Calculated properties

* Sr$_{2}$RhAs$_{2}$ (space group C2/m): r2SCAN+rVV10 absorption cross section per particle volume (C$_{abs}$/V) for a small sphere immersed in water, 400 to 700 nm 22 μm²/μm³, absorption cross section per particle volume (C$_{abs}$/V) for a small sphere immersed in water, 700 to 1350 nm 9.2 μm²/μm³
* Ti5Ge2Sb2 (space group Cmce): DFT-r2SCAN absorption cross section per particle volume (C$_{abs}$/V) for a small sphere immersed in water, 400 to 700 nm 14 μm²/μm³, absorption cross section per particle volume (C$_{abs}$/V) for a small sphere immersed in water, 700 to 1350 nm 6.5 μm²/μm³
* Ca$_{2}$ZnAl$_{3}$ (space group Cm): DFT-r2SCAN absorption cross section per particle volume (C$_{abs}$/V) for a small sphere immersed in water, 400 to 700 nm 12 μm²/μm³, absorption cross section per particle volume (C$_{abs}$/V) for a small sphere immersed in water, 700 to 1350 nm 5.0 μm²/μm³
* CaLa4Mg2 (space group R-3m): DFT-r2SCAN absorption cross section per particle volume (C$_{abs}$/V) for a small sphere immersed in water, 400 to 700 nm 20 μm²/μm³, absorption cross section per particle volume (C$_{abs}$/V) for a small sphere immersed in water, 700 to 1350 nm 4.6 μm²/μm³
* SrMg$_{2}$Pd$_{3}$ (space group P6/mmm): DFT-r2SCAN absorption cross section per particle volume (C$_{abs}$/V) for a small sphere immersed in water, 400 to 700 nm 29 μm²/μm³, absorption cross section per particle volume (C$_{abs}$/V) for a small sphere immersed in water, 700 to 1350 nm 3.1 μm²/μm³
* Nb$_{2}$V$_{3}$Ir (space group P6$_{3}$/mmc): DFT-r2SCAN absorption cross section per particle volume (C$_{abs}$/V) for a small sphere immersed in water, 400 to 700 nm 10 μm²/μm³, absorption cross section per particle volume (C$_{abs}$/V) for a small sphere immersed in water, 700 to 1350 nm 3.3 μm²/μm³
* Al$_{3}$Ge (space group Pm-3m): DFT-r2SCAN absorption cross section per particle volume (C$_{abs}$/V) for a small sphere immersed in water, 400 to 700 nm 2.2 μm²/μm³, absorption cross section per particle volume (C$_{abs}$/V) for a small sphere immersed in water, 700 to 1350 nm 0.77 μm²/μm³
* Ca$_{4}$Ga$_{3}$Ge (space group Pmm2): DFT-r2SCAN absorption cross section per particle volume (C$_{abs}$/V) for a small sphere immersed in water, 400 to 700 nm 19 μm²/μm³, absorption cross section per particle volume (C$_{abs}$/V) for a small sphere immersed in water, 700 to 1350 nm 8.1 μm²/μm³
* Hf$_{5}$Sn$_{2}$ (space group Cmcm): DFT-r2SCAN absorption cross section per particle volume (C$_{abs}$/V) for a small sphere immersed in water, 400 to 700 nm 16 μm²/μm³, absorption cross section per particle volume (C$_{abs}$/V) for a small sphere immersed in water, 700 to 1350 nm 5.6 μm²/μm³
* ordered Hf$_{2.5}$Ti$_{0.5}$In$_{2}$ (space group P4/mmm): DFT-r2SCAN absorption cross section per particle volume (C$_{abs}$/V) for a small sphere immersed in water, 400 to 700 nm 14 μm²/μm³, absorption cross section per particle volume (C$_{abs}$/V) for a small sphere immersed in water, 700 to 1350 nm 6.1 μm²/μm³
* Hf$_{4}$RhPd (space group Cmmm): DFT-r2SCAN absorption cross section per particle volume (C$_{abs}$/V) for a small sphere immersed in water, 400 to 700 nm 14 μm²/μm³, absorption cross section per particle volume (C$_{abs}$/V) for a small sphere immersed in water, 700 to 1350 nm 5.1 μm²/μm³
* Ta5Ni4As4 (space group I4/m): DFT-r2SCAN absorption cross section per particle volume (C$_{abs}$/V) for a small sphere immersed in water, 400 to 700 nm 12 μm²/μm³, absorption cross section per particle volume (C$_{abs}$/V) for a small sphere immersed in water, 700 to 1350 nm 4.4 μm²/μm³
* Ba$_{2}$Cu$_{12}$Zn$_{5}$ (space group R-3m): DFT-r2SCAN absorption cross section per particle volume (C$_{abs}$/V) for a small sphere immersed in water, 400 to 700 nm 23 μm²/μm³, absorption cross section per particle volume (C$_{abs}$/V) for a small sphere immersed in water, 700 to 1350 nm 2.9 μm²/μm³
* Zr$_{2}$NiAl$_{3}$ (space group R-3m): DFT-r2SCAN absorption cross section per particle volume (C$_{abs}$/V) for a small sphere immersed in water, 400 to 700 nm 15 μm²/μm³, absorption cross section per particle volume (C$_{abs}$/V) for a small sphere immersed in water, 700 to 1350 nm 4.9 μm²/μm³
* HfAu$_{6}$Zn$_{6}$ (space group P6/mmm): DFT-r2SCAN absorption cross section per particle volume (C$_{abs}$/V) for a small sphere immersed in water, 400 to 700 nm 13 μm²/μm³, absorption cross section per particle volume (C$_{abs}$/V) for a small sphere immersed in water, 700 to 1350 nm 3.2 μm²/μm³
* Ca$_{3}$IrIn$_{3}$Sn$_{2}$ (space group P-62m): DFT-r2SCAN absorption cross section per particle volume (C$_{abs}$/V) for a small sphere immersed in water, 400 to 700 nm 16 μm²/μm³, absorption cross section per particle volume (C$_{abs}$/V) for a small sphere immersed in water, 700 to 1350 nm 4.7 μm²/μm³
* Mg$_{4}$PtBi (space group C2/c): DFT-r2SCAN absorption cross section per particle volume (C$_{abs}$/V) for a small sphere immersed in water, 400 to 700 nm 15 μm²/μm³, absorption cross section per particle volume (C$_{abs}$/V) for a small sphere immersed in water, 700 to 1350 nm 4.5 μm²/μm³
* Y$_{2}$C (space group P-3m1): r2SCAN+rVV10 absorption cross section per particle volume (C$_{abs}$/V) for a small sphere immersed in water, 400 to 700 nm 19 μm²/μm³, absorption cross section per particle volume (C$_{abs}$/V) for a small sphere immersed in water, 700 to 1350 nm 9.6 μm²/μm³
* Y$_{6}$BiP$_{2}$S$_{3}$ (space group C2/m): DFT-r2SCAN absorption cross section per particle volume (C$_{abs}$/V) for a small sphere immersed in water, 400 to 700 nm 13 μm²/μm³, absorption cross section per particle volume (C$_{abs}$/V) for a small sphere immersed in water, 700 to 1350 nm 21 μm²/μm³
* Zr$_{5}$SnSi$_{2}$ (space group I4/mcm): DFT-r2SCAN absorption cross section per particle volume (C$_{abs}$/V) for a small sphere immersed in water, 400 to 700 nm 15 μm²/μm³, absorption cross section per particle volume (C$_{abs}$/V) for a small sphere immersed in water, 700 to 1350 nm 7.0 μm²/μm³
* Pd5AgP (space group P4/mmm): DFT-r2SCAN absorption cross section per particle volume (C$_{abs}$/V) for a small sphere immersed in water, 400 to 700 nm 18 μm²/μm³, absorption cross section per particle volume (C$_{abs}$/V) for a small sphere immersed in water, 700 to 1350 nm 5.1 μm²/μm³
* CaCuSn$_{2}$ (space group Cmcm): DFT-r2SCAN absorption cross section per particle volume (C$_{abs}$/V) for a small sphere immersed in water, 400 to 700 nm 12 μm²/μm³, absorption cross section per particle volume (C$_{abs}$/V) for a small sphere immersed in water, 700 to 1350 nm 5.5 μm²/μm³
* TlBa$_{5}$I$_{4}$ (space group I4/m): r2SCAN+rVV10 absorption cross section per particle volume (C$_{abs}$/V) for a small sphere immersed in water, 400 to 700 nm 28 μm²/μm³, absorption cross section per particle volume (C$_{abs}$/V) for a small sphere immersed in water, 700 to 1350 nm 15 μm²/μm³
* ScNbSi (space group I4/mmm): DFT-r2SCAN absorption cross section per particle volume (C$_{abs}$/V) for a small sphere immersed in water, 400 to 700 nm 15 μm²/μm³, absorption cross section per particle volume (C$_{abs}$/V) for a small sphere immersed in water, 700 to 1350 nm 6.0 μm²/μm³